First-principles data

Measurements on Fe (Im-3m) find a longitudinal speed of sound of 5900 m/s (298 K) and a transverse speed of sound of 3224 m/s, or 3.224 km/s (293 K). Measurements on Fe (phase not stated) find a Debye temperature of 470 K (low temperature limit). According to PBEsol, gamma-Fe (remark: not the ground state; doubtful) has a longitudinal sound speed in the polycrystalline material of 7.790 km/s, an aggregate shear-wave velocity VS of 4.537 km/s and a Debye temperature from elastic constants of 697.9 K.